HSEsol run on Al4AsS3 (I4/mmm), +3.6% uniaxial strain along [001] finished: lowest optical phonon frequency at Γ (imaginary shown as negative) = -117.0 cm⁻¹
DFT-PBEsol run on AlHfPd₂ (I4/mmm, No. 139) finished: crystal density = 10.87 g/cm^3, average nearest-neighbour interatomic distance = 2.749 Å, lattice constant a = 4.500 Å, c = 6.313 Å, minimum nearest-neighbour distance for Pd = 2.749 Å
DFT-HSE06 run on ScHfCo4 (F-43m) (remark: doubtful: it includes the strain energy of another functional's geometry) finished: formation energy = 0.23 eV/atom
SevenNet-l3i5+D3(BJ) (machine-learned potential) run on I₂LiO₄Sb₃ (Amm2, No. 38) finished: GH = 24.02 GPa, E_Hill = 62.33 GPa, ν (Hill average) = 0.297, longitudinal acoustic velocity (polycrystalline average) = 3.704 km s⁻¹, transverse wave speed cT in a polycrystalline solid = 1.989 km s⁻¹, Debye temperature from elastic constants = 248.4 K
DFT-HSE06 run on ordered Mg₀.₂₅Zn₀.₇₅Se₀.₅Te₀.₅ (P3m1, No. 156), at 2 GPa finished: calculated minimum vertical band gap = 1.781 eV
DFT-HSE06 run on Ag₄Mg₃Sc (P4/mmm, No. 123) finished: bulk modulus K = 68 GPa
DFT-PBEsol run on ScCdAlO4 (R3m) finished: formation energy = -2.64 eV/atom
LAK run on CuF3 (R-3c), +2.4% biaxial strain in the (10-10) plane finished: calculated band-gap energy = 0.00 eV
DFT-HSE06 run on KS (P-6m2) finished: calculated minimum vertical band gap = 2.935 eV
DFT-r2SCAN run on CaO₃Pd (P6₃22, No. 182) finished: volume = 13.5 Å^3/atom
r2SCAN+D3(BJ) run on Cl₂V (C2/m, No. 12), +3% shear strain between [010] and [001] finished: net spin moment = 0.00 μB/atom
vdW-DF run on InLaTe₂ (R3m, No. 160) finished: calculated band-gap energy = 1.06 eV
PET-OMat-S (machine-learned potential) run on N₂OSnTi₄ (P6̄m2, No. 187) finished: bulk modulus K = 178 GPa
r2SCAN+D3(BJ) run on AgCaO₄P (I4̄, No. 82) (remark: without LO-TO splitting) finished: highest optical phonon frequency at Γ = 1015 cm⁻¹
OFR2 run on InYScAl (F-43m) finished: volume = 22.4 Å^3/atom
HISS run on Cu₄InLu (F4̄3m, No. 216), +3.6% biaxial strain in the (001) plane finished: lowest optical phonon frequency at Γ (imaginary shown as negative) = 97.36 cm⁻¹